Computed values

HISS+SOC gives NiSe2 in P-3m1 (-2.4% biaxial strain in the (0001) plane) a density of states within about 0.2 eV of the Fermi level of 0.314 states/eV per atom and a mean Fermi velocity of 5.210 10⁵ m/s. LDA gives lead bismuth tin oxide (PbBi2SnO6) in R3 a calculated band gap of 2.0 eV. HSE06 predicts that intermetallic V4In3 in P6/mmm (remark: not the ground state; doubtful) has a density of states within about 0.2 eV of the Fermi level of 0.690 states/eV per atom. PBEsol predicts that CsSnFBr2 in P21/m (remark: doubtful) has a hole mass (harmonic mean over directions) of 0.957 m_e. r2SCAN gives Na2La4Ta2S11O in P1 (under 4.5 GPa pressure) a volume of 21 Å³ per atom. optPBE-vdW gives intermetallic Ni2AuCu3 in P4/mmm a volume of 13 Å³ per atom. PBEsol gives CuZn2BS4 in I-4 a mean electronic relative permittivity of 7.246 and a long-wavelength refractive index (mean over directions) of 2.692. r2SCAN+rVV10 gives ordered ZrS1.5Te0.5 in P3m1 (ε_biax = -0.5% in the (0001) plane) (remark: without LO-TO splitting) a highest zone-center phonon frequency of 335 cm⁻¹.